r2SCAN+rVV10 predicts that CoIn2Te4 (space group #156) has a bulk modulus B_0 of 35 GPa.
r2SCAN+rVV10 gives a (100) slab of Be4As2S (space group #137) a surface energy per unit area of 0.83 J m-2.
r2SCAN+rVV10 predicts that KAl2IrO6 (space group #149) has a formation energy of -2.20 eV atom⁻¹.
r2SCAN+U gives CuCoF3 (space group Pmma) a mass density of 4.57 g/cm^3 and a ΔE vs. competing phases of 166 meV/atom.
r2SCAN gives Ti5NiN (space group #36) a formation energy of -0.69 eV atom⁻¹.
r2SCAN gives LaMnN2 (space group #59) a bulk modulus B_0 of 163 GPa.
r2SCAN predicts that Nb3V2Mn7 (space group #123) has a bulk modulus B_0 of 113 GPa.
r2SCAN gives Ba2In2SnN4 (space group #123) a volume of 24.1 Å3/atom.
r2SCAN predicts that Cs5KAsI3 (space group #26) (no spin) has a mass density of 3.40 g/cm^3 and a cohesive energy of 2.29 eV atom⁻¹.
r2SCAN+rVV10 predicts that In2SnO4 (space group #90) has a volume of 14.9 Å3/atom.
r2SCAN predicts that Ga8Si (space group Cmce) has a mass density of 5.69 g/cm^3, a ΔE vs. competing phases of 67 meV/atom, a cohesive energy of 2.98 eV atom⁻¹ and a DOS at E_F of 0.23 per eV per atom.
r2SCAN+rVV10 predicts that BiOS (space group P2) has a magnetization M of 0.00 μB per atom.
r2SCAN gives FeGa2Al6 (space group #189) a volume of 15.4 Å3/atom.
r2SCAN predicts that Mg3PtO5 (space group #31) (no spin) has a mass density of 6.50 g/cm^3 and a cohesive energy of 4.93 eV atom⁻¹.
r2SCAN+rVV10 predicts that Co3In2P4 (space group Pm) has a volume of 15.2 Å3/atom.
r2SCAN+rVV10 predicts that a (001) slab of Cd4TlBiAs4 (space group #10) has a work function Φ of 3.79 eV.